Calculated properties

At the PBE+U level, Eu$_{4}$LuMg$_{24}$ (space group I$\bar{4}$3m, #217) shows a net magnetic moment of 1.0 μB/atom.
At the LDA level, As$_{2}$CoMnSr (space group I$\bar{4}$m2, #119) ((001) biaxial strain, ε$_{∥}$ = +1.6%, ε$_{⊥}$ = 0) shows a net magnetic moment of 0.2 μB/atom.
At the PBEsol level, an ultrathin sheet of CoI$_{2}$ shows a net magnetic moment of 0.3 μB/atom.
At the SCAN level, tetragonal O$_{3}$PbV shows a net magnetic moment of 0.2 μB/atom.
At the PBE level, AsFe$_{6}$Sn (space group P$\bar{6}$m2, #187) (under biaxial strain of -3% in the (0001) plane) shows a net magnetic moment of 1.7 μB/atom.
At the PBE level, Bi$_{2}$FeO$_{6}$Sc (space group R3, #146) ((0001) biaxial strain, ε$_{∥}$ = +3%, ε$_{⊥}$ = 0) shows a net magnetic moment of 0.5 μB/atom.
According to PBE+U, BaF$_{7}$NiSc (space group C2/c, #15) has a net magnetic moment of 0.2 μB/atom.
According to PBEsol, IMnPZn (space group Cm, #8) has a net magnetic moment of 0.0 μB/atom.